DFT results

Crystal, Space group, Method, Result
W4B4C3, "P6_3/mmc, hexagonal", r²SCAN, TDDFT reflectance at 58.4 nm 42.6 %; TDDFT reflectance at 30.4 nm 0.52 %; inverse absorption coefficient α⁻¹ at 58.4 nm from time-dependent density functional theory 5.3 nm; inverse absorption coefficient α⁻¹ at 30.4 nm from time-dependent density functional theory 22.2 nm
MgTeO4, "I4_1md, tetragonal", r²SCAN, TDDFT reflectance at 58.4 nm 18.5 %; TDDFT reflectance at 30.4 nm 0.58 %; inverse absorption coefficient α⁻¹ at 58.4 nm from time-dependent density functional theory 6.2 nm; inverse absorption coefficient α⁻¹ at 30.4 nm from time-dependent density functional theory 21.7 nm
MgSiO3 (magnesium metasilicate), "R3c, rhombohedral", DFT-LDA, TDDFT reflectance at 58.4 nm 22.8 %; TDDFT reflectance at 30.4 nm 1.05 %; inverse absorption coefficient α⁻¹ at 58.4 nm from time-dependent density functional theory 5.8 nm; inverse absorption coefficient α⁻¹ at 30.4 nm from time-dependent density functional theory 23.2 nm
GeSiO4, "I4_1md, tetragonal", r²SCAN, TDDFT reflectance at 58.4 nm 26.7 %; TDDFT reflectance at 30.4 nm 1.7 %; inverse absorption coefficient α⁻¹ at 58.4 nm from time-dependent density functional theory 4.6 nm; inverse absorption coefficient α⁻¹ at 30.4 nm from time-dependent density functional theory 17.5 nm
H2S (hydrogen sulfide), "Fmm2, orthorhombic", DFT-LDA, TDDFT reflectance at 58.4 nm 2.9 %; TDDFT reflectance at 30.4 nm 0.07 %; inverse absorption coefficient α⁻¹ at 58.4 nm from time-dependent density functional theory 23.1 nm; inverse absorption coefficient α⁻¹ at 30.4 nm from time-dependent density functional theory 454.6 nm; 1/e absorption depth at 30.4 nm normalised to that at 58.4 nm 19.7
BeLi2SiS4, "I-4, tetragonal", DFT-LDA, TDDFT reflectance at 58.4 nm 8.9 %; TDDFT reflectance at 30.4 nm 0.20 %; inverse absorption coefficient α⁻¹ at 58.4 nm from time-dependent density functional theory 21.5 nm; inverse absorption coefficient α⁻¹ at 30.4 nm from time-dependent density functional theory 371.5 nm; 1/e absorption depth at 30.4 nm normalised to that at 58.4 nm 17.3
AlMgAc3S7, "P6_3, hexagonal", r²SCAN, TDDFT reflectance at 58.4 nm 7.9 %; TDDFT reflectance at 30.4 nm 0.37 %; inverse absorption coefficient α⁻¹ at 58.4 nm from time-dependent density functional theory 10.5 nm; inverse absorption coefficient α⁻¹ at 30.4 nm from time-dependent density functional theory 142.7 nm; 1/e absorption depth at 30.4 nm normalised to that at 58.4 nm 13.6
Ir7Co2C, "P-3m1, trigonal", r²SCAN, TDDFT reflectance at 58.4 nm 29.1 %; TDDFT reflectance at 30.4 nm 2.76 %; inverse absorption coefficient α⁻¹ at 58.4 nm from time-dependent density functional theory 3.7 nm; inverse absorption coefficient α⁻¹ at 30.4 nm from time-dependent density functional theory 13.1 nm
Re5W2SiB2, "P4/mbm, tetragonal", r²SCAN, TDDFT reflectance at 58.4 nm 43.9 %; TDDFT reflectance at 30.4 nm 0.31 %; inverse absorption coefficient α⁻¹ at 58.4 nm from time-dependent density functional theory 4.9 nm; inverse absorption coefficient α⁻¹ at 30.4 nm from time-dependent density functional theory 28.1 nm
PtTh, "Cmcm, orthorhombic", r²SCAN, TDDFT reflectance at 58.4 nm 8.8 %; TDDFT reflectance at 30.4 nm 1.79 %; inverse absorption coefficient α⁻¹ at 58.4 nm from time-dependent density functional theory 7.6 nm; inverse absorption coefficient α⁻¹ at 30.4 nm from time-dependent density functional theory 16.9 nm
Mo7Sc, "Im-3m, cubic", DFT-LDA, TDDFT reflectance at 58.4 nm 27.8 %; TDDFT reflectance at 30.4 nm 6.16 %; inverse absorption coefficient α⁻¹ at 58.4 nm from time-dependent density functional theory 6.6 nm; inverse absorption coefficient α⁻¹ at 30.4 nm from time-dependent density functional theory 4.9 nm